crystal  symmetry  case  functional  share of In s in the states at a free layer's Fermi level [%]  share of In p in the states at a free layer's Fermi level [%]  share of Se s in the states at a free layer's Fermi level [%]  share of Se p in the states at a free layer's Fermi level [%]  share of Sn s in the states at a free layer's Fermi level [%]  share of Sn p in the states at a free layer's Fermi level [%]
InSnSe  R-3m  orbitals: In Se Sn  r2SCAN+rVV10  16  6  4  12  0.00  60